First-principles data

Zr₂PTe₂ in bilayer form was studied in r2SCAN+rVV10, where its normal stiffness equals 51.7 GPa/nm, its interlayer sliding stiffness equals 19.1 GPa/nm and its interlayer gap between outermost atomic planes equals 3.271 Å.

NiCl₂ in bilayer form was studied in r2SCAN+rVV10 (remark: this method failed a lab check: normal stiffness), where its normal stiffness equals 51.2 GPa/nm.

Within r2SCAN+rVV10, BL CuBiP₂Se₆ (SG #148) is found to have a normal stiffness of 44.4 GPa/nm, an interlayer sliding stiffness of 14.2 GPa/nm and an interlayer gap between outermost atomic planes of 3.213 Å.

Within r2SCAN+rVV10, ZnPS₃ in bilayer form is found to have a normal stiffness of 54.5 GPa/nm, an interlayer sliding stiffness of 12.3 GPa/nm and an interlayer gap between outermost atomic planes of 3.283 Å.